compound & symmetry & system & method & mean distance from Se to its 4 nearest neighbours [Å] \\
\hline
AgAlSeS & I2$_{1}$2$_{1}$2$_{1}$ & SL with (m, n) = (1, 1) & DFT-PBEsol & 2.506 \\
ordered Cd$_{0.25}$Mg$_{0.75}$Se & Cm & - & DFT (r2SCAN) & 2.594 \\